Compound, Space group, System, Theory, Remark, Mean electron mass [electron masses]
orthorhombic InO4P, Pnma, -, rSCAN, -, 0.41
I2Te2Y, -, 2D sheet, DFT (r2SCAN), doubtful, 3.46
trigonal AlGa2InSe4, P3m1, (0001) in-plane biaxial strain of -2%, DFT-LDA, -, 0.45
orthorhombic F4KNaNi, Fmm2, at p = 2.5 GPa, DFT (r2SCAN), -, 5.15